Calculated properties

r2SCAN meta-GGA gives an O atom (bonded to 2 In and 1 Ga; 3.80 Å from the defect) at an O vacancy holding one H (charge +1; as H on metal; the missing O was bonded to 2 In and 2 Ga; nearest metals Ga at 2.1 Å, In at 2.2 Å, Ga at 2.4 Å, In at 2.9 Å and In at 3.4 Å) in a-In-Ga-O (cation ratio In:Ga = 1:1) (remark: not checked against measurements; a learned potential made the glass; the structure isn't a minimum in HSE06; without the cell's charged background, about 0.2 eV higher per unit of positive charge; with the core hole its sign may differ) an initial-state O 1s core-level shift (CLS) from the mean O binding energy in the defect-free film of 0.23 eV and an initial-state O 1s core-level shift (CLS) from the same atom's binding energy in the pristine structure of -0.02 eV. r2SCAN meta-GGA predicts that an O atom (bonded to 2 In, 1 Ga and 1 Zn; to 1 In, 1 Ga and 1 Zn without the defect; 2.54 Å from the defect) at an O vacancy with one H 3.7 Å away (charge -1; as H on metal; the missing O was bonded to 1 In, 1 Ga and 1 Zn; the metals nearest to the vacant site are In at 2.2 Å, In at 2.6 Å, Ga at 3.3 Å, Zn at 3.6 Å and Ga at 3.8 Å) in amorphous In-Ga-Zn oxide (In:Ga:Zn = 2:1:1) (remark: not checked against measurements; a learned potential made the glass; it may ionize in a larger cell; metals trap two of the electrons, and in HSE06 such forms are almost never as stable as charge +1; includes a lasting rearrangement of the glass; without the cell's charged background, about 0.2 eV higher per unit of positive charge; with the core hole its sign may differ) has an initial-state O 1s core-level shift (CLS) from the mean O binding energy in the defect-free film of -0.59 eV and an initial-state O 1s core-level shift (CLS) from the same atom's binding energy in the pristine structure of -0.11 eV. r2SCAN meta-GGA gives an O atom (bonded to 2 In and 2 Ga; 3.80 Å from the defect) at interstitial H (charge -1; as H on metal; nearest metals In at 1.7 Å, In at 2.1 Å, In at 2.9 Å, Ga at 3.0 Å and In at 3.6 Å) in a-In-Ga-O (cation ratio In:Ga = 3:1) (remark: not checked against measurements; a learned potential made the glass; usually not the lowest form at this charge; includes a lasting rearrangement of the glass; without the cell's charged background, about 0.2 eV higher per unit of positive charge; with the core hole its sign may differ) an initial-state O 1s core-level shift (CLS) from the mean O binding energy in the defect-free film of 0.26 eV and an initial-state O 1s core-level shift (CLS) from the same atom's binding energy in the pristine structure of 0.07 eV. r2SCAN meta-GGA gives an O atom (bonded to 1 In and 3 Zn; 3.04 Å from the defect) at interstitial H (charge -1; as H on metal; nearest metals Zn at 1.5 Å, Zn at 1.8 Å, Zn at 2.1 Å, Zn at 2.7 Å and Zn at 3.1 Å) in a-In-Zn-O (cation ratio In:Zn = 1:3) (remark: not checked against measurements; a learned potential made the glass; usually not the lowest form at this charge; without the cell's charged background, about 0.2 eV higher per unit of positive charge; with the core hole its sign may differ) an initial-state O 1s core-level shift (CLS) from the mean O binding energy in the defect-free film of 0.09 eV and an initial-state O 1s core-level shift (CLS) from the same atom's binding energy in the pristine structure of 0.22 eV. r2SCAN meta-GGA gives an O atom (bonded to 2 In and 2 Ga; 2.80 Å from the defect) at an O vacancy holding two H (charge 0; as two H on metals; the missing O was bonded to 3 Ga; nearest metals Ga at 1.9 Å, Ga at 2.3 Å, Ga at 2.4 Å, Ga at 2.9 Å and Ga at 3.0 Å) in a-In-Ga-O (cation ratio In:Ga = 1:2) (remark: not checked against measurements; a learned potential made the glass; with the core hole its sign may differ) an initial-state O 1s core-level shift (CLS) from the mean O binding energy in the defect-free film of 0.25 eV and an initial-state O 1s core-level shift (CLS) from the same atom's binding energy in the pristine structure of -0.20 eV. r2SCAN meta-GGA predicts that an O atom (bonded to 4 In; 2.93 Å from the defect) at an O vacancy (charge +2; the missing O was bonded to 1 In and 3 Zn; nearest metals Zn at 1.8 Å, Zn at 2.0 Å, In at 2.7 Å, Zn at 2.7 Å and In at 3.3 Å) in a-In-Zn-O (cation ratio In:Zn = 2:1) (remark: not checked against measurements; a learned potential made the glass; without the cell's charged background, about 0.2 eV higher per unit of positive charge; with the core hole its sign may differ) has an initial-state O 1s core-level shift (CLS) from the mean O binding energy in the defect-free film of 0.50 eV and an initial-state O 1s core-level shift (CLS) from the same atom's binding energy in the pristine structure of 0.42 eV. r2SCAN meta-GGA gives an O atom (bonded to 2 In and 2 Zn; 3.46 Å from the defect) at interstitial H (charge -1; as a hydroxyl; nearest metals In at 2.4 Å, Zn at 2.5 Å, Zn at 2.5 Å, In at 2.6 Å and Zn at 3.4 Å) in a-In-Zn-O (cation ratio In:Zn = 1:2) (remark: not checked against measurements; a learned potential made the glass; it may ionize in a larger cell; metals trap two of the electrons, and in HSE06 such forms are almost never as stable as charge +1; without the cell's charged background, about 0.2 eV higher per unit of positive charge; with the core hole its sign may differ) an initial-state O 1s core-level shift (CLS) from the mean O binding energy in the defect-free film of -0.23 eV and an initial-state O 1s core-level shift (CLS) from the same atom's binding energy in the pristine structure of -0.24 eV. r2SCAN meta-GGA gives an O atom (bonded to 2 In and 2 Zn; 3.71 Å from the defect) at interstitial H (charge -1; as a hydroxyl; nearest metals In at 2.3 Å, Zn at 2.5 Å, In at 2.5 Å, In at 2.7 Å and Zn at 3.0 Å) in amorphous 5:1:3 indium-gallium-zinc oxide (remark: not checked against measurements; a learned potential made the glass; metals trap two of the electrons, and in HSE06 such forms are almost never as stable as charge +1; includes a lasting rearrangement of the glass; without the cell's charged background, about 0.2 eV higher per unit of positive charge; with the core hole its sign may differ) an initial-state O 1s core-level shift (CLS) from the mean O binding energy in the defect-free film of -0.15 eV and an initial-state O 1s core-level shift (CLS) from the same atom's binding energy in the pristine structure of 0.30 eV. r2SCAN meta-GGA predicts that an O atom (bonded to 1 In, 2 Ga and 1 Zn; 2.90 Å from the defect) at interstitial H (charge -1; as H on metal; nearest metals Ga at 1.5 Å, Ga at 2.6 Å, Ga at 2.8 Å, Ga at 3.4 Å and Zn at 3.4 Å) in amorphous In-Ga-Zn oxide (In:Ga:Zn = 1:2:1) (remark: not checked against measurements; a learned potential made the glass; usually not the lowest form at this charge; includes a lasting rearrangement of the glass; without the cell's charged background, about 0.2 eV higher per unit of positive charge; with the core hole its sign may differ) has an initial-state O 1s core-level shift (CLS) from the mean O binding energy in the defect-free film of 0.37 eV and an initial-state O 1s core-level shift (CLS) from the same atom's binding energy in the pristine structure of 0.01 eV. r2SCAN meta-GGA predicts that an O atom (bonded to 3 In and 1 Zn; to 3 In without the defect; 3.03 Å from the defect) at an O vacancy holding one H (charge +1; as H on metal; the missing O was bonded to 4 In; nearest metals In at 2.0 Å, In at 2.4 Å, In at 2.5 Å, In at 2.7 Å and Zn at 3.1 Å) in a-In-Zn-O (cation ratio In:Zn = 5:1) (remark: not checked against measurements; a learned potential made the glass; without the cell's charged background, about 0.2 eV higher per unit of positive charge; with the core hole its sign may differ) has an initial-state O 1s core-level shift (CLS) from the mean O binding energy in the defect-free film of 0.04 eV and an initial-state O 1s core-level shift (CLS) from the same atom's binding energy in the pristine structure of 0.26 eV. r2SCAN meta-GGA gives an O atom (bonded to 1 Ga and 3 Zn; 2.24 Å from the defect) at interstitial H (charge -1; as a hydroxyl; nearest metals Zn at 2.2 Å, Zn at 2.4 Å, Zn at 2.4 Å, Zn at 2.4 Å and Zn at 2.7 Å) in a-Ga-Zn-O (cation ratio Ga:Zn = 1:2) (remark: not checked against measurements; a learned potential made the glass; metals trap two of the electrons, and in HSE06 such forms are almost never as stable as charge +1; includes a lasting rearrangement of the glass; without the cell's charged background, about 0.2 eV higher per unit of positive charge; with the core hole its sign may differ) an initial-state O 1s core-level shift (CLS) from the mean O binding energy in the defect-free film of 0.62 eV and an initial-state O 1s core-level shift (CLS) from the same atom's binding energy in the pristine structure of 0.23 eV. r2SCAN meta-GGA gives an O atom (bonded to 1 In, 1 Ga and 2 Zn; 2.82 Å from the defect) (the lower in shift of 2 such) at an O vacancy with one H 3.7 Å away (charge -1; as H on metal; the missing O was bonded to 1 In, 1 Ga and 2 Zn; the metals nearest to the vacant site are Ga at 1.2 Å, Ga at 1.7 Å, Ga at 2.8 Å, Zn at 3.0 Å and In at 3.3 Å) in amorphous InGaZnO4 generated with a cooling rate of 3 K/ps (remark: not checked against measurements; a learned potential made the glass; it may ionize in a larger cell; metals trap two of the electrons, and in HSE06 such forms are almost never as stable as charge +1; without the cell's charged background, about 0.2 eV higher per unit of positive charge; with the core hole its sign may differ) an initial-state O 1s core-level shift (CLS) from the mean O binding energy in the defect-free film of -0.25 eV and an initial-state O 1s core-level shift (CLS) from the same atom's binding energy in the pristine structure of -0.36 eV.